formula & space group & functional & calculated energy gap [eV] \\
\hline
Fe$_4$LiNa$_3$O$_{12}$ & R3, no. 146 & HSE06 hybrid DFT & 2.56 \\